First-principles data

| Crystal | Symmetry | Case | Theory | Remark | Result |
|---|---|---|---|---|---|
| CaMgPd2Si2 | P-3m1 | Zn substituting for Pd, 1 in 18 | r2SCAN | - | ΔE_sub 1.18 eV |
| TiPt2Ga | P63/mmc | - | PBEsol | without LO-TO splitting | highest phonon wavenumber at q = 0 (without LO–TO splitting) 246 1/cm |
| Ti5Si | R32, No. 155 | (10-10) slab, 4.3 Å film | BEEF-vdW | doubtful: it includes the strain energy of another functional's geometry | γ_surf 1.91 J/m2 |
| RuCu3Al8 | Pm-3m, No. 221 | Pd on the Cu site, 1 in 6 | r2SCAN | - | ΔE_sub -1.30 eV |